First-principles data

- WS2, sheet: DFT-LDA electron affinity 4.09 eV